Formula  System  Functional  Remark  Result
OH- and H-passivated Si(100)-2×1 (one of each per dimer, OH lining one side of the row and H the other)  surface Si atom (bonded to H and 2 Si, and to C of the adsorbate; 1.4 Å below the adsorbate-free surface's top heavy atom) beside reacted HCOOH (inserted into a surface Si-Si bond), coverage = 0.85/nm2  r2SCAN ΔSCF on r2SCAN+rVV10 geometries  other products may be lower  Si 2p3/2 core ionization energy (relative to the vacuum level of the surface with no adsorbate, calibrated using one experimental peak) 104.05 eV; Si 2p3/2 CLS relative to the substrate component 0.48 eV; initial-state contribution to the Si 2p3/2 core-level shift relative to the substrate peak -0.02 eV; final-state contribution to the Si 2p3/2 core-level shift relative to the substrate peak 0.50 eV
bare NiSi(010), in the setting Pnma, whose b is the shortest axis  surface Si atom (bonded to 4 Ni and Si, and to Mo of the adsorbate; level with the adsorbate-free surface's top heavy atom) beside intact adsorbed MoCl5, coverage 0.89 per nm²  RPBE ΔSCF on r2SCAN+rVV10 geometries  its lab check passed, but had no case like this; the thin slab distorts; the surface is metastable, as it has a lower form; partly dissociated, with a bond stretched by over 18%; at best metastable, as a reacted form is lower  Si 2p3/2 core-level binding energy (CLBE, Fermi-level reference, aligned to one measured peak) 99.14 eV; Si 2p3/2 CLS relative to the substrate component -0.53 eV
amorphous SiO2 surface at a coverage of 4.1 OH per nm²  surface Si atom (bonded to 3 O, and to F of the adsorbate; 3.6 Å below the adsorbate-free surface's top heavy atom) beside reacted WF6 (split into F5W (on O) and F (on Si)), coverage = 0.69/nm2  HSE06 ΔSCF on r2SCAN+rVV10 geometries  its lab check passed, but had no case like this; one small patch, and a learned potential made the glass; the surface is metastable, as it has a lower form; other products may be lower  Si 2p3/2 core ionization energy (relative to the vacuum level of the surface with no adsorbate, calibrated using one experimental peak) 109.27 eV; Si 2p3/2 CLS relative to the substrate component 0.36 eV
adsorbate-free (111) surface of CoSi2 with Si/Co/Si as its top three atomic layers  surface Si atom (bonded to 3 Co and 2 Si, and to O of the adsorbate; 0.1 Å below the adsorbate-free surface's top heavy atom) beside intact adsorbed OH, coverage = 0.91/nm2  r2SCAN ΔSCF on r2SCAN+rVV10 geometries  its lab check passed, but had no case like this  Si 2p3/2 core-level binding energy (CLBE, Fermi-level reference, aligned to one measured peak) 99.64 eV; Si 2p3/2 CLS relative to the substrate component 0.25 eV; initial-state contribution to the Si 2p3/2 core-level shift relative to the substrate peak 0.21 eV; final-state contribution to the Si 2p3/2 core-level shift relative to the substrate peak 0.04 eV
NH2/NH-terminated a-Si3N4 (4.3 NH2 nm⁻², 4.3 NH nm⁻²)  surface Si atom (bonded to 3 N, and to F of the adsorbate; 1.3 Å below the adsorbate-free surface's top heavy atom) beside reacted MoF6 (split into F5Mo (on N) and F (on Si)), coverage = 0.86/nm2  PBEsol ΔSCF on r2SCAN+rVV10 geometries  its lab check passed, but had no case like this; one small patch, and a learned potential made the glass; the surface is metastable, as it has a lower form; other products may be lower  Si 2p3/2 core ionization energy (relative to the vacuum level of the surface with no adsorbate, calibrated using one experimental peak) 106.01 eV; Si 2p3/2 CLS relative to the substrate component 0.90 eV
bare α-Al2O3(0001)  Si atom (in C4H12NSi; bonded to 2 C and N, and to O of the surface) of the adsorbed product of the step SiMe2(NMe2)2 → SiMe2(NMe2)* + NMe2*, coverage 0.73 per nm²  r2SCAN ΔSCF on r2SCAN+rVV10 geometries  its lab check passed, but had no case like this; the product may have lower forms  Si 2p3/2 core ionization energy (relative to the vacuum level of the surface with no adsorbate, calibrated using one experimental peak) 106.64 eV